| formula | space group | system | method | total magnetic moment per atom [Bohr magnetons per atom] |
|---|---|---|---|---|
| FeCrO₄ (iron(II) chromate) | - | isolated sheet | PBEsol | 0.7 |
| Y2Cr3Ge5 | C2/c | - | PBE | 0.0 |
| Sr₃VMnO₈ | R3m | +2% biaxial strain in the (0001) plane | PBEsol | 0.2 |
| ErNb | P-6m2 | - | r²SCAN+D3(BJ) | 1.4 |
| Ca₃FeNiO₆ | R-3c | - | PBE+U | 0.4 |
| VOCl (vanadium(III) oxychloride) | Pmmn | -1.6% biaxial strain in the (001) plane | vdW-DF2 | 0.7 |
| Co₂Ni₉ZnO₁₆ | P-4m2 | - | PBE+U | 0.0 |
| Ti₄CrAlN₂ | P-6m2 | +0.5% uniaxial strain along [0001] | PBEsol | 0.3 |